{"formula": "SbVC₂", "sg": "R3m, rhombohedral", "xc": "PBE+D3(BJ)", "cell volume per atom [Å³/atom]": 16.0}
{"formula": "HfZrSi₂O₈", "sg": "I4̄m2, tetragonal", "xc": "GGA-PBE", "computed largest gap near EF [eV]": 4.675, "computed energy of the lowest unoccupied state relative to the highest occupied state [eV]": 4.675}